DFT results

r2SCAN+rVV10 gives AgLi5Br6 (P3m1) a net magnetic moment of 0.00 μB/atom. r²SCAN gives Lu3Pd2PtPb3 (P-62m) a net magnetic moment of 0.00 μB/atom. GGA-PBEsol gives AcLa3Sb2 (P-4m2) a net magnetic moment of 0.00 μB/atom. GGA-PBEsol gives PtNaB (Pbam) a net magnetic moment of 0.00 μB/atom.